First-principles data

According to PBEsol, Zr3Ru3Ge2Si [P-62m, No. 189] has a DOS within ~0.4 eV of EF of 0.487 states/eV per atom.
According to HSE06, the (001) surface of NaRhF6 [Fm-3m] (4.2 Å film) has an EA of 7.26 eV.